Computed values

crystal, symmetry, case, method, remark, isotropic ²⁷Al hyperfine coupling a [MHz], axial ²⁷Al hyperfine coupling b (A∥ = a + 2b) [MHz]
wurtzite AlN, P63mc, "Cl on N's site, charge +1, spin 1/2, about Cs symmetry, nucleus: Al with 4 N at 1.87 to 1.90 Å, 3.32 Å from the atom with the most spin", DFT-HSE06, the isotropic part lacks core polarization, 41.5, 1.54
corundum (aluminum oxide), -, "O vacancy defect (Vac_O), charge +1, spin 1/2, about C2 symmetry, nucleus: Al with 5 O at 1.79 to 1.96 Å, 2.94 Å from the atom with the most spin, mean of 2 alike", DD-PBE0 on HSE06 geometries, the isotropic part lacks core polarization, 28.7, 5.79